amorphous HfO2 surface with an OH density of 6.7 nm⁻², reaction [C4H10N]* + HfCl4 → Cl* + [C4H10N]HfCl3 at a full inhibitor layer of butylamine (bound by BuNH2 + OH* → C4H10N* + H2O; 4.2 per nm²), less one molecule per cell,, lateral cell area 1.19 nm², under 10 Pa of gas by transition-state theory on HSE06-D3(BJ)//r²SCAN+rVV10 (remark: not checked against measurements; from a constrained structure, not a true saddle; in the adsorbed product the ligand only bridges to the surface; one patch of a glass that a learned potential made; the constraint may raise the top; the products lie above the transition state; with estimated vibrations) => log10 of the net rate per site in s⁻¹ at 150 °C, for this reaction in the absence of competing ones -3.5, log10 of the net rate per site in s⁻¹ at 250 °C, for this reaction in the absence of competing ones 0.7, log10 of the net rate per site in s⁻¹ at 350 °C, for this reaction in the absence of competing ones 3.1
non-crystalline Si3N4 with 4.3 surface NH2 and 4.3 surface NH per square nanometer, reaction N-H* + Hf(NMe2)4 → N-Hf(NMe2)3* + HNMe2 (Hf(NMe2)4 = tetrakis(dimethylamido)hafnium) at a full inhibitor layer of trichloro(propyl)silane (bound by Si(nPr)Cl3 + H* → SiC3H7Cl2* + HCl; 2.6 per nm²), lateral cell area 1.16 nm², under 10 Pa of gas by transition-state theory on r²SCAN+rVV10 (remark: not checked against measurements; an unconfirmed saddle; its edge-sharing tetrahedra may be unusually reactive; one patch of a glass that a learned potential made; the separated products may be too high; the slab has a lower form; with estimated vibrations) => log10 of the net rate per site in s⁻¹ at 150 °C, for this reaction in the absence of competing ones -27.2, log10 of the net rate per site in s⁻¹ at 250 °C, for this reaction in the absence of competing ones -23.3, log10 of the net rate per site in s⁻¹ at 350 °C, for this reaction in the absence of competing ones -20.6
amorphous Al2O3 surface with an OH density of 7.2 nm⁻², reaction Mo(CO)6 → Mo(CO)5* + CO at a full inhibitor layer of (dimethylamino)trimethylsilane (bound by SiMe3(NMe2) + H* → SiC3H9* + C2H7N; 2.7 per nm²), lateral cell area 1.11 nm², under 10 Pa of gas by transition-state theory on optB88-vdW//r²SCAN+rVV10 (remark: not checked against measurements; from a constrained structure, not a true saddle; one patch of a glass that a learned potential made; the separated products may be too high; the slab has a lower form; with estimated vibrations) => log10 of the net rate per site in s⁻¹ at 150 °C, for this reaction in the absence of competing ones -17.5, log10 of the net rate per site in s⁻¹ at 250 °C, for this reaction in the absence of competing ones -14.2, log10 of the net rate per site in s⁻¹ at 350 °C, for this reaction in the absence of competing ones -11.9
bare Ru(0001), reaction [C4H9S]* + Ru(EtCp)(dmpd) → dmpd* + [C4H9S]Ru(EtCp) (Ru(EtCp)(dmpd) = (2,4-dimethylpentadienyl)(ethylcyclopentadienyl)ruthenium) at a full inhibitor layer of butanethiol (bound by BuSH → C4H9S* + ½ H2; 5.7 per nm²), less one molecule per cell,, 1.57 nm² cell, gas at 10 Pa by transition-state theory on optB88-vdW//r²SCAN+rVV10 (remark: not checked against measurements; a higher saddle may lie on the way; from a constrained structure, not a true saddle; the separated products may be too high; with estimated vibrations) => log10 of the net rate per site in s⁻¹ at 150 °C, for this reaction in the absence of competing ones -34.2, log10 of the net rate per site in s⁻¹ at 250 °C, for this reaction in the absence of competing ones -27.2, log10 of the net rate per site in s⁻¹ at 350 °C, for this reaction in the absence of competing ones -22.6
hydroxylated m-ZrO2(-111) with 4.5 bridging OH/nm², reaction hexyne → C6H10* (in which its C bonds to the surface's O; hexyne = 3-hexyne), lateral cell area 1.33 nm², under 10 Pa of gas by transition-state theory on optB88-vdW//r²SCAN+rVV10 (remark: r2SCAN+rVV10 missed its lab check on sticking probabilities; the product can fall back, so it assumes a further step that takes 1 s; with estimated vibrations) => log10 of the net rate per site in s⁻¹ at 150 °C, for this reaction in the absence of competing ones -11.5, log10 of the net rate per site in s⁻¹ at 250 °C, for this reaction in the absence of competing ones -12.2, log10 of the net rate per site in s⁻¹ at 350 °C, for this reaction in the absence of competing ones -12.7, log10 of the net rate per site in s⁻¹ at 450 °C, for this reaction in the absence of competing ones -13.0
bare TiN(100), reaction [Cl]* + Ru(EtCp)2 → EtCp* + [Cl]Ru(EtCp) (Ru(EtCp)2 = bis(ethylcyclopentadienyl)ruthenium) at a full inhibitor layer of trichloro(propyl)silane (bound by Si(nPr)Cl3 → SiC3H7Cl2* + Cl*; 1.7 per nm²), less one molecule per cell,, 1.78 nm² cell, gas at 10 Pa by transition-state theory on optB88-vdW//r²SCAN+rVV10 (remark: not checked against measurements; no saddle was found; the products lie above the transition state; with estimated vibrations) => log10 of the net rate per site in s⁻¹ at 150 °C, for this reaction in the absence of competing ones -35.2, log10 of the net rate per site in s⁻¹ at 250 °C, for this reaction in the absence of competing ones -25.2, log10 of the net rate per site in s⁻¹ at 350 °C, for this reaction in the absence of competing ones -19.2
amorphous SiO2 with 4.1 OH per nm², reaction O-[C5H15N2Si]* + MoO2Cl2 → O-MoOCl2(O[C5H15N2Si])* at a full inhibitor layer of tris(dimethylamino)(methyl)silane (bound by SiMe(NMe2)3 + H* → SiC5H15N2* + C2H7N; 1.4 per nm²), less one molecule per cell,, 1.45 nm² cell, gas at 10 Pa by transition-state theory on optB88-vdW//r²SCAN+rVV10 (remark: not checked against measurements; one patch of a glass that a learned potential made; the product can fall back, so it assumes a further step that takes 1 s; the slab has a lower form; with estimated vibrations) => log10 of the net rate per site in s⁻¹ at 250 °C, for this reaction in the absence of competing ones -13.6, log10 of the net rate per site in s⁻¹ at 400 °C, for this reaction in the absence of competing ones -12.9, log10 of the net rate per site in s⁻¹ at 550 °C, for this reaction in the absence of competing ones -13.2
amorphous TiO2 surface with an OH density of 4.1 nm⁻², reaction Ru(tmm)(CO)3 → Ru(tmm)(CO)2* + CO (Ru(tmm)(CO)3 = tricarbonyl(trimethylenemethane)ruthenium) at a full inhibitor layer of pyridine (bound by pyridine + H* → C5H6N*; 1.4 per nm²), less one molecule per cell,, lateral cell area 1.46 nm², under 10 Pa of gas by transition-state theory on rev-vdW-DF2//r²SCAN+rVV10 (remark: not checked against measurements; an unconfirmed saddle; one patch of a glass that a learned potential made; with estimated vibrations) => log10 of the net rate per site in s⁻¹ at 150 °C, for this reaction in the absence of competing ones -15.6, log10 of the net rate per site in s⁻¹ at 250 °C, for this reaction in the absence of competing ones -12.8, log10 of the net rate per site in s⁻¹ at 350 °C, for this reaction in the absence of competing ones -10.9